r²SCAN gives CdZn₄O₅ (I4̄m2) an ε(0) of 10.
r²SCAN predicts that Rb₂Au₃Pb (Pmma) has a 300 K resistivity of 8-nm-wide square nanowires calculated with the r²SCAN functional of 98.7 uOhm cm.
r²SCAN gives Cr₂SiO₄ (chromium(II) orthosilicate) (Fddd) (remark: without scattering by spins) a lattice contribution to the thermal conductivity along a at 300 K (Boltzmann transport, r2SCAN functional) of 18.67 W/m·K, a κph(300 K) parallel to b from the Peierls–Boltzmann equation at the r²SCAN level of 7.64 W/m·K, a κL along c at 300 K (r2SCAN-BTE) of 24.25 W/m·K, a r2SCAN-BTE orientationally averaged lattice thermal conductivity at 300 K in the isotopically pure limit of 16.98 W/m·K and a max. principal κL (300 K, BTE, r2SCAN) of 24.25 W/m·K.
r²SCAN predicts that MgHf₃N₄ (Pm3̄m) has a root-mean-square Fermi speed ⟨v_F²⟩^(1/2) of 11.70 10⁵ m/s, an ωp,a of 6.71 eV, a b-axis plasma frequency of 6.71 eV and a plasma frequency along the c axis of 6.71 eV.
HSE06 predicts that BaY2Te4 (Pnma) has a theoretical energy band gap of 1.4 eV.
phonons alone in r2SCAN, at 300 K gives Er4Ni3Si (Pmm2) an electron mean free path λ at 300 K (r2SCAN) of 4.7 nm.
r2SCAN, static, by perturbation theory gives ZnCN2 (I-42d) a maximum co-polarised NLO coefficient d in the static limit of 0.08 pm/V and a powder-averaged static SHG coefficient of 0.057 pm/V.
r²SCAN predicts that the Sr₃Sc₂Ge₃O₁₂ (110) surface (Ia3̄d) has a γ_surf of 1.4 J/m².